Computed values

Calculations on vacancy-mediated migration of Na in cubic HfC in No. 225 (on Hf's site, paired with a vacancy of Hf, rich limits set by the pure elements or spontaneous vacancies, ignoring other compounds) with r2SCAN (remark: this method missed its lab check; a lower path may be missing; diffusion in real samples may be far faster) yield an activation energy of diffusion with equilibrium vacancies, Hf-rich of 11.08 eV and an activation energy of diffusion with equilibrium vacancies, C-rich of 9.64 eV.
With PBEsol on r²SCAN geometries, we obtain for Li migration by the vacancy mechanism in Ni2Al3 in P-3m1 (on Ni's site, paired with a vacancy of Ni, rich limits set by the pure elements or spontaneous vacancies, ignoring other compounds) (remark: the same calculation in r2SCAN missed its lab check; the whole cell distorts, so it may depend on the cell's size; diffusion in real samples may be far faster) an activation energy of diffusion with equilibrium vacancies, Ni-rich of 4.49 eV and an activation energy of diffusion with equilibrium vacancies, Al-rich of 2.93 eV.
With r2SCAN, we obtain for vacancy-mediated migration of vanadium in cubic Al2Pt in No. 225 (on Al's site, paired with a vacancy of Al, rich limits set by the pure elements or spontaneous vacancies, ignoring other compounds) (remark: this method missed its lab check; diffusion in real samples may be far faster) an activation energy of diffusion with equilibrium vacancies, Pt-rich of 2.10 eV and an activation energy of diffusion with equilibrium vacancies, Al-rich of 3.55 eV.